Simulation summary

Crystal  Case  Method  Remark  Areal density of contacts from the film's Sc to the electrode's Ti [per nm²]  Shortest length of contacts from the film's Sc to the electrode's Ti [Å]  Mean length of contacts from the film's Sc to the electrode's Ti [Å]
TiN/Al₀.₆₇Sc₀.₃₃N/TiN stack in short circuit ((0001)-oriented wurtzite film, Ti-terminated (111) electrodes)  8 cation planes thick, ordered alloy with zigzag chains of the rarer cation, rock-salt TiN strained to fit the film, abrupt single-domain model, with Nb in place of the metal of the electrode's first plane at its top interface, polarized toward the top interface, at the interface that the polarization points away from  r2SCAN+rVV10  not checked against measurements; the electrode is strained by up to 5.6%  14.5  2.69  3.18